Calculated properties

formula  system  functional  remark  percent change in the distance between cation planes 1 and 2 with respect to the bulk (counting inward from each surface and averaging the two) [%]  percent change in the distance between cation planes 2 and 3 with respect to the bulk (counting inward from each surface and averaging the two) [%]  percent change in the distance between cation planes 3 and 4 with respect to the bulk (counting inward from each surface and averaging the two) [%]
substrate-free HfO2 film 6 cation layers thick, cut parallel to the (001) plane of the non-polar Pbcn crystal  indexed on a 4.9 × 5.7 × 5.2 Å cell, bare  r2SCAN+rVV10  this method missed its lab check  -1.6  1.0  -0.8